DFT results

We ran r²SCAN on B2 TiFe (elements: metals) and found that its lowest E_f (antisite pair) is 2.27 eV.
When Pb7Ga16SnTe16Se16 [C2] is calculated with HSEsol, the ρ is 6.18 g/cm^3 and the formation energy ΔEcp relative to the most competing phases is 30 meV atom⁻¹.